First-principles data

compound, symmetry, case, functional, remark, result
Mn2Sn3O8, C2/m, -, r2SCAN meta-GGA, -, average volume per atom 12.9 Å³/atom
Cu2Al2SeTe3, Cm, -, MACE-MPA-0 (machine-learned potential), -, Debye characteristic temperature from elastic data 228.3 K
CdSbO2Cl, P21/m, -, r2SCAN meta-GGA, -, unit-cell parameter a 6.164 Å; unit-cell edge length b 3.975 Å; lattice parameter c 7.629 Å; crystal density 5.519 g/cc; mean nearest-neighbour distance 2.184 Å; interaxial angle β in the conventional cell 103.8 degrees
BaCu2Sb2Se6, P-1, -, PET-OMat-S (machine-learned potential), -, formation enthalpy -0.48 eV atom⁻¹
V4Mo4Cr, I4/mmm, "(110) surface, 12.8 Å thick film", DFT (PBEsol), -, work function Φ 4.70 eV
Nb6PtGa, I4/mmm, "(100) surface, 4.8 Å thick film", r2SCAN meta-GGA, -, mean nearest-neighbour distance 2.638 Å; slab thickness between the outermost nuclei 3.100 Å; separation of the closest pair of atoms 2.599 Å
Sc3Co2Si3, Cmcm, "Sb substituting for Si (next to 3 Co, 5 Sc and 1 Si), 1 in 18", PET-OMat-S (machine-learned potential), -, substitution energy E_sub 1.01 eV
Ti2Al3, P4/m, "Ge substituting for Al (next to 6 Al and 6 Ti), sublattice concentration 1/24", HSE12s, -, electronic density of states near the Fermi level (within about 0.4 eV) 0.418 states/eV per atom
BiGaO3, Pmc21, "(010) surface, 5.9 Å film", DFT-LDA, doubtful: it includes the strain energy of another functional's geometry, surface formation energy 1.17 J/m²
Co2P2O7, P21/c, "neutral O vacancy (site 3 of 4), 44-atom cell", M05-2X, not the ground state, calculated largest gap near EF 8.111 eV; calculated E_gap (HOMO-LUMO) 8.111 eV; total spin magnetic moment of the cell 24 μB; largest atomic spin magnetic moment 2.821 μB
LaY5Sb6, C2/m, "(010) surface, 13.1 Å film", DFT-LDA, -, electronic density of states near the Fermi level (within about 0.2 eV) 0.297 states/eV per atom
HfZr5AlSb2, Amm2, -, r2SCAN meta-GGA, -, electronic density of states near the Fermi level (within about 0.4 eV) 0.412 states/eV per atom
Pb2SnS2Te, P-3m1, "(11-20) surface, 4.3 Å thick film", HSE06 hybrid DFT, -, conduction band minimum below the vacuum level 3.13 eV
TiNbAl6, C2/m, "(010) surface, 7.6 Å thick film", r2SCAN meta-GGA, -, work function Φ 4.40 eV
Hf5ScRu4Ni2, I4/mmm, -, HSE06 hybrid DFT, -, average volume per atom 16.5 Å³/atom
Ca3CdO2S2, Pmm2, -, MVS, -, calculated energy band gap 2.53 eV